Simulation summary

At the r2SCAN+rVV10 level, KCmGeSe4 (P2_1) shows a net moment of 0.00 μB per formula unit.
At the r2SCAN+rVV10 level, Rb2CmCl5 (Pnma) shows a net moment of 0.00 μB per formula unit.
According to r2SCAN, CmIr2 (Fd-3m) has a net moment of 6.99 μB per formula unit, a magnetisation of 1.49 T and a spin polarisation at Fermi level of 18 %.
At the r2SCAN level, Sr2CmSbO6 (P2_1/c) shows a net moment of 0.00 μB per formula unit.
According to r2SCAN, Cm(IO3)3 (P2_1/c) has a net moment of 0.00 μB per formula unit.
At the r2SCAN+U level, SrCmVO4 (Aem2) shows a net moment of 5 μB per formula unit and a magnetisation of 0.63 T.